Within r²SCAN, L12 VRh3 is found to have a density of states N(E) averaged over approximately EF ± 0.4 eV of 0.671 states/eV per atom. A neutral Se vacancy (site 9 of 9) in Pt5SSe9 (P3m1) (60-atom cell) was studied in r2SCAN+D3(BJ), where its density of states N(E) averaged over approximately EF ± 0.4 eV equals 0.213 states/eV per atom. Within r²SCAN, Nb substituting for Mg in Mg2VO4 (Fd-3m) (1 in 8) is found to have a density of states N(E) averaged over approximately EF ± 0.4 eV of 0.228 states/eV per atom, a near-EF spin polarization of 98.66 %, a total magnetic moment per cell of 7 Bohr magnetons and a max. atomic spin moment ms of 1.490 Bohr magnetons. Within rev-vdW-DF2, orthorhombic ZrPdSn (Pnma, orthorhombic) is found to have a density of states N(E) averaged over approximately EF ± 0.4 eV of 0.675 states/eV per atom. Within EV93, monoclinic La3Au3Al4Ga2 (Cm, monoclinic) is found to have a density of states N(E) averaged over approximately EF ± 0.4 eV of 0.514 states/eV per atom. A Pb atom occupying an As lattice site in monoclinic La4BiAs2 (P2_1/m, monoclinic) (substitution level 1/8) was studied in HSE06, where its density of states N(E) averaged over approximately EF ± 0.4 eV equals 0.607 states/eV per atom. Within PBEsol, orthorhombic Bi3Te4 (Cmmm, orthorhombic) is found to have a density of states N(E) averaged over approximately EF ± 0.4 eV of 0.387 states/eV per atom. Within r²SCAN, AuIn2 (Fm-3m) is found to have a density of states N(E) averaged over approximately EF ± 0.4 eV of 0.329 states/eV per atom. Within PBEsol, a Sb atom occupying an As lattice site (4-fold site) in tetragonal BaCo6As4 (I4/mmm, tetragonal) (substitution level 1/16) (remark: doubtful: it relaxed to a cell whose proportions differ from the given one's by over 8%) is found to have a density of states N(E) averaged over approximately EF ± 0.4 eV of 0.707 states/eV per atom. Within r²SCAN, PdPtSb2 (P-3m1) is found to have a density of states N(E) averaged over approximately EF ± 0.4 eV of 0.477 states/eV per atom. cubic Hf6Zr2N (Fm-3m, cubic) was studied in PBEsol, where its density of states N(E) averaged over approximately EF ± 0.4 eV equals 1.030 states/eV per atom. A neutral missing Sr atom in rhombohedral Sr2Rh3Pt (R-3m, rhombohedral) (periodic cell with 24 atoms) was studied in HSE06, where its density of states N(E) averaged over approximately EF ± 0.4 eV equals 0.590 states/eV per atom. A Cr atom occupying a Hf lattice site in AlB2-type hafnium diboride (P6/mmm, hexagonal) (doped with 12.5% chromium) was studied in HSE06, where its density of states N(E) averaged over approximately EF ± 0.4 eV equals 0.130 states/eV per atom. Within HISS, Ta substituting for Nb (16-fold site) in Nb (P63/mmc) (1 in 36) is found to have a density of states N(E) averaged over approximately EF ± 0.4 eV of 0.546 states/eV per atom. Within PBEsol, Sr3YAu4Al4 (Pm) is found to have a density of states N(E) averaged over approximately EF ± 0.4 eV of 0.544 states/eV per atom and an excess enthalpy over a mechanical mixture of Pnma SrAuAl and Pnma YAuAl of 24.67 meV/atom. Within rVV10, a neutral missing Pt atom (next to 1 S and 5 Se) in monoclinic TaPt2S2Se4 (Cm, monoclinic) (periodic cell with 27 atoms) is found to have a density of states N(E) averaged over approximately EF ± 0.4 eV of 0.333 states/eV per atom. monoclinic NiAg2Cu5 (Cm, monoclinic) was studied in r²SCAN, where its density of states N(E) averaged over approximately EF ± 0.4 eV equals 0.456 states/eV per atom. Within r²SCAN, tetragonal Ba4PtPd2 (I-42d, tetragonal) is found to have a density of states N(E) averaged over approximately EF ± 0.4 eV of 0.548 states/eV per atom. Zr5C4O (C2/m) was studied in BEEF-vdW, where its density of states N(E) averaged over approximately EF ± 0.4 eV equals 0.303 states/eV per atom. tetragonal Sc2PdCu2 (P4/mbm, tetragonal) was studied in PBEsol, where its density of states N(E) averaged over approximately EF ± 0.4 eV equals 0.771 states/eV per atom. A Pt atom occupying a Ni lattice site in monoclinic Li2NiCuO4 (P2/m, monoclinic) (substitution level 1/4) was studied in r²SCAN, where its density of states N(E) averaged over approximately EF ± 0.4 eV equals 0.167 states/eV per atom. Within WC, hexagonal TaVSi (P-62m, hexagonal) is found to have a density of states N(E) averaged over approximately EF ± 0.4 eV of 0.739 states/eV per atom, a near-EF spin polarization of -18.23 % and a max. atomic spin moment ms of 0.944 Bohr magnetons. Within PBEsol, Cu2NiZnTe4 (I-42m) is found to have a density of states N(E) averaged over approximately EF ± 0.4 eV of 0.678 states/eV per atom. In substituting for Al in V6AlSn (Pm-3) (1 in 4) was studied in SOGGA, where its density of states N(E) averaged over approximately EF ± 0.4 eV equals 1.384 states/eV per atom. A Cl atom occupying a Se lattice site in trigonal Zr3Se2Te4 (P-3m1, trigonal) (substitution level 1/8) was studied in HSE06+D3(BJ), where its density of states N(E) averaged over approximately EF ± 0.4 eV equals 0.268 states/eV per atom. Within HISS, the neutral H interstitial in tetragonal Zr5Ag (P4/mmm, tetragonal) (periodic cell with 24 atoms) is found to have a density of states N(E) averaged over approximately EF ± 0.4 eV of 0.764 states/eV per atom. PdAl (P213) was studied in N12, where its density of states N(E) averaged over approximately EF ± 0.4 eV equals 0.278 states/eV per atom. An As atom occupying a Ge lattice site (site 6 of 6) in monoclinic SnSi6CGe6 (Cm, monoclinic) (substitution level 1/18) was studied in r²SCAN, where its density of states N(E) averaged over approximately EF ± 0.4 eV equals 0.058 states/eV per atom. Within HSE06+D3(BJ), a Cl atom occupying a S lattice site (site 2 of 2) in trigonal Hf2TaS4Se2 (P-3m1, trigonal) (substitution level 1/16) is found to have a density of states N(E) averaged over approximately EF ± 0.4 eV of 0.275 states/eV per atom. Sn substituting for In (11-fold site) in Cu2In3 (P-3m1) (1 in 18) was studied in PBEsol, where its density of states N(E) averaged over approximately EF ± 0.4 eV equals 0.344 states/eV per atom. A neutral missing Ta atom (site 2 of 2) in orthorhombic TaWMoP3 (Pmm2, orthorhombic) (periodic cell with 48 atoms) was studied in optB88-vdW, where its density of states N(E) averaged over approximately EF ± 0.4 eV equals 0.396 states/eV per atom. A neutral Ga antisite on the Cr site in rhombohedral chromium gallium carbide (Cr2GaC) (R-3m, rhombohedral) (periodic cell with 28 atoms) was studied in r²SCAN (remark: doubtful), where its density of states N(E) averaged over approximately EF ± 0.4 eV equals 0.563 states/eV per atom, its near-EF spin polarization equals 26.31 %, its total magnetic moment per cell equals 12.47 Bohr magnetons and its max. atomic spin moment ms equals 2.051 Bohr magnetons.